Crystal & Space group & Theory & Remark & Enthalpy of mixing ΔH_mix from the Cm end members In2Ga2P3As and In2Al2P3As [meV atom⁻¹] \\
\hline
In2AlGaP3As & Cm & AM05 & doubtful: it includes the strain energy of another functional's geometry & 2.667 \\